Simulation summary

DFT-r2SCAN predicts that Ti-site Al in amorphous TiSi (mean over sites) (remark: not checked against measurements; a learned potential made the glass; sites were chosen for an easy hop of the host's atom) has a defect-pair binding energy with a neighbouring V_Ti (positive: attractive, negative: repulsive) of -0.29 eV.